Simulation summary

Crystal; Space group; Method; Calculated density [g/cm^3]; Energy above the lowest-energy combination of other phases [meV/atom]
Pd₇PbBrF₁₅; R3, #146; r²SCAN0; 6.61; 62